[r2SCAN+rVV10] Ga1 In2 Se8 Tl5 [P4̄2m]: E_hull = 7 meV per atom, cohesive energy of the solid = 3.19 eV/atom, density = 7.37 g/cc, DFT+SOC formation energy = -0.549 eV/atom
[r2SCAN+U] O6 Sr2 Ti1 W1 [P1̄]: elastic stiffness C11 = 301 GPa, elastic stiffness C12 = 98.9 GPa, elastic stiffness C13 = 135 GPa, elastic stiffness C22 = 295 GPa, elastic stiffness C23 = 139 GPa, elastic stiffness C33 = 301 GPa
[r²SCAN] Au1 Ga1 Zr2 [P4/mmm]: mean atomic volume = 19 Å³ per atom
[r2SCAN shifted to the HSE06 gap] lithium molybdate [R3̄]: ordinary-ray index of refraction at a wavelength of 589 nm = 1.85, RI at 589 nm (along c) = 1.86
[r²SCAN] Ti3WMo2B4 [Amm2]: mean ε2 over 800–2500 nm (interband only, no Drude term) = 31
[r²SCAN] Bi1 Nb1 O6 Ti1 [P3̄1c]: ab-plane effective electron mass = 1.2 mₑ, effective electron mass in the c direction = 0.69 mₑ
[r2SCAN with spin–orbit coupling] Au1 P1 S1 Se2 Tl1 [C2/m]: SOC-induced valence-band spin splitting = 0.00 meV, spin-splitting parameter α of the valence band = 0.00 eV Å, magnitude of the conduction-band spin splitting = 0.00 meV, spin-splitting coefficient α for conduction electrons = 0.00 eV Å
[r²SCAN] Ag1 Pd1 Si2 Y1 [I4̄m2]: reflectance at a wavelength of 450 nm = 41 %, reflectance at a wavelength of 550 nm = 44 %, reflectance at a wavelength of 633 nm = 51 %, reflectance at a wavelength of 650 nm = 51 %
[r²SCAN] Al1 Pt4 Sc2 Sn1 [Amm2]: mean atomic volume = 18 Å³ per atom
[r2SCAN+U] F6 Ga1 Mo1 [R3̄]: shear modulus = 32.3 GPa, Young's modulus E = 73.8 GPa, Poisson ratio (ν) = 0.14, density = 4.56 g/cc, bulk modulus −V(∂P/∂V) = 30.0 GPa, AU = 4.7
[r2SCAN+U+rVV10 shifted to the HSE06 gap] Al1 Cl5 Mn1 [C2/c]: refractive index at 589 nm nearly parallel to a* = 1.72, refractive index at 589 nm for light polarized along b = 1.73, index of refraction at 589 nm for light polarized 9° from the c-axis = 1.76 [lab value: Al1 Cl5 Mn1 (phase not stated): refractive index = 1.785 (single crystal, at 589 nm, greatest principal value)]
[r2SCAN+rVV10] K3 La3 Pa1 S8 [R3̄m]: calculated lowest direct bandgap = 0.56 eV, calculated SOC-corrected band gap = 0.42 eV
[r2SCAN+rVV10] Ba2 S3 Y1 [C2/m]: mean Ba Bader volume = 27.2 Å³, mean Y Bader volume = 15.8 Å³, mean S Bader volume = 32.0 Å³
[r²SCAN] Sr2Ti6O11N2 [Cm]: elastic stiffness C46 = 19.7 GPa
[r²SCAN] C6 Nb5 Ti1 [C2/m]: Im ε_inter at ħω = 0.5 eV = 36, Im ε_inter at ħω = 0.75 eV = 21, Im ε_inter at ħω = 1 eV = 9.7, Im ε_inter at ħω = 1.25 eV = 8.1, Im ε_inter at ħω = 1.5 eV = 7.9, Im ε_inter at ħω = 2 eV = 9.4
[r²SCAN] Cu2 Mg1 Sr2 [P4/mbm]: E_form = 0.0 eV/atom